Computed values

When Zr₄CN₃ (No. 6) (on the lattice of Nb4CN3) is calculated with HISS+SOC, the near-Fermi-level density of states (DOS, window half-width ≈ 0.2 eV) is 0.265 states/eV per atom.
When Cu2ZnSnSeTe3 (Cm) (+3% biaxial strain in the (001) plane) is calculated with DFT-r2SCAN, the a is 8.744 Å, the cell parameter along the b axis is 8.786 Å, the c is 7.252 Å, the mass density is 5.764 g/cm³, the ⟨dNN⟩ is 2.535 Å and the shortest Se nearest-neighbour distance is 2.450 Å.